Simulation summary

With ωB97M-V//ωB97X-D3(BJ), we obtain for gaseous GeF4(SMe2) (name: (dimethyl sulfide)tetrafluorogermanium) a contribution of sulfur 3p atomic orbitals to the molecular orbital that loses an electron on vertical ionization of 71 %, a contribution of fluorine 2p atomic orbitals to the molecular orbital that loses an electron on vertical ionization of 12 %, a contribution of hydrogen 1s atomic orbitals to the molecular orbital that loses an electron on vertical ionization of 10 % and a root-mean-square (RMS) radius of the orbital from which the electron is removed in vertical ionization of 1.7 Å.